{"compound": "Ni3Ti4P8", "space_group": "P-4m2, no. 115", "method": "PBE", "formation energy [eV per atom]": -0.8}
{"compound": "AlInGe", "space_group": "P63/mmc, no. 194", "method": "PBEsol", "formation energy [eV per atom]": 0.2}
{"compound": "Nb2Se5", "space_group": "Pmm2, no. 25", "method": "MACE-MPA-0 (machine-learned potential)", "formation energy [eV per atom]": -0.4}
{"compound": "MoCd6", "space_group": "Fm-3m", "method": "PBEsol", "formation energy [eV per atom]": 0.1}
{"compound": "BiAuCl4", "space_group": "Cmmm, no. 65", "method": "revTPSS", "remark": "doubtful: it includes the strain energy of another functional's geometry", "formation energy [eV per atom]": -0.6}
{"compound": "disodium peroxide", "space_group": "P63/mmc, no. 194", "experiment": "Na2O2 (P-62m): formation enthalpy = -510.9 kJ/mol (298 K)", "method": "AM05", "formation energy [eV per atom]": -0.5}
{"compound": "ordered Ga0.5Al0.5P", "space_group": "Cm, no. 8", "method": "PET-MAD-S 1.6 (machine-learned potential)", "formation energy [eV per atom]": -0.6}
{"compound": "In9ScLu2", "space_group": "P-3m1, no. 164", "method": "PBEsol", "remark": "doubtful: it includes the strain energy of another functional's geometry", "formation energy [eV per atom]": -0.4}
{"compound": "NbHfCN", "space_group": "P3m1, no. 156", "method": "LDA", "remark": "doubtful: it includes the strain energy of another functional's geometry", "formation energy [eV per atom]": -1.3}
{"compound": "CsSbNb2O7", "space_group": "P4/mmm, no. 123", "method": "PBEsol", "formation energy [eV per atom]": -2.2}
{"compound": "defect chalcopyrite zinc gallium sulfide", "method": "PBE", "formation energy [eV per atom]": -0.7}
{"compound": "Hg2Pb3S5", "space_group": "C2/m, no. 12", "method": "PBEsol", "formation energy [eV per atom]": -0.3}
{"compound": "ordered W0.5Mo0.5Se1.5Te0.5", "space_group": "P3m1, no. 156", "method": "rSCAN", "remark": "doubtful: it includes the strain energy of another functional's geometry", "formation energy [eV per atom]": -0.5}
{"compound": "TaLaPb2O6", "space_group": "Pmm2, no. 25", "method": "LAK", "remark": "doubtful: it includes the strain energy of another functional's geometry", "formation energy [eV per atom]": -2.6}
{"compound": "Ge4Sb2BrI", "space_group": "Cm", "method": "RPBE", "remark": "doubtful: it includes the strain energy of another functional's geometry", "formation energy [eV per atom]": 0.1}
{"compound": "NbTi3HfN5", "space_group": "R3m, no. 160", "method": "r2SCAN", "remark": "doubtful: it includes the strain energy of another functional's geometry", "formation energy [eV per atom]": -1.8}
{"compound": "Pt2Ga3", "space_group": "P-3m1", "method": "PBEsol", "formation energy [eV per atom]": -0.6}
{"compound": "ordered K0.25Li1.75O", "space_group": "P-43m, no. 215", "method": "rSCAN", "formation energy [eV per atom]": -1.6}
{"compound": "VTaN2", "space_group": "Imm2, no. 44", "method": "PET-OMAD-S (machine-learned potential)", "formation energy [eV per atom]": -1.3}
{"compound": "TaAlMg2O6", "space_group": "P4/mmm, no. 123", "method": "LDA", "formation energy [eV per atom]": -2.8}
{"compound": "ordered Mg0.75Zn0.25F2", "space_group": "Pmmm, no. 47", "method": "LDA", "formation energy [eV per atom]": -3.4}
{"compound": "FePtP", "space_group": "P-62m", "method": "SevenNet-l3i5 (machine-learned potential)", "formation energy [eV per atom]": -0.3}
{"compound": "AlScYN3", "space_group": "Pm, no. 6", "method": "PBE", "formation energy [eV per atom]": -1.4}
{"compound": "SnCuNi2", "space_group": "P3m1, no. 156", "method": "PBE", "formation energy [eV per atom]": -0.1}